In monovacancy near the interface of Al2O3-capped, As-terminated In0.5Ga0.5As(001), in In0.5Ga0.5As, 5.4 Å off interface 2, lower face (001) of In0.5Ga0.5As terminated by As against Al2O3, bonded to 4 As by HSE06 (remark: one site in one model; a metastable level; the defect moves or rebonds away from this site; this method missed its lab check; includes rebonding) => vertical charge transition level above the In0.5Ga0.5As VBM (charge +2 → +3) -0.42 eV, Franck-Condon relaxation energy in charge state +3 after the vertical transition from +2 0.46 eV, 1D configuration coordinate offset ΔQ, charge states +3/+2 32.4 amu^½ Å